{"compound": "příbramite (CuSbSe2)", "space_group": "Pnma", "system": "interstitial Cu", "method": "HSE06", "remark": "further charges may be stable", "(+/-) level relative to the valence band maximum [eV]": 1.15, "(+/-) level's depth below the conduction band minimum [eV]": 0.06}
{"compound": "Y3BiO7", "space_group": "P-1", "system": "interstitial H, in equilibrium with the phases into which the crystal would decompose", "method": "r2SCAN with HSE06 band edges", "remark": "further charges may be stable", "formation energy E_f of the defect with charge -1 for a Fermi level at the top of the valence band [eV]": 3.02}
{"compound": "HgMgSe2", "space_group": "P-4m2, No. 115", "method": "r2SCAN+rVV10 with HSE06 band edges", "Fermi-level limit for hole doping measured upward from the top of the valence band [eV]": 0.19, "EC − EF at the n-type dopability limit [eV]": -0.34}
{"compound": "CsNb(PO4)2", "space_group": "C2/m", "system": "(101) surface, ending in O over O and 2 O", "method": "r²SCAN", "occupied surface-state level above the bulk VBM [eV]": 0.92, "half the trace of the surface stress tensor (tensile positive) [N/m]": 1.0}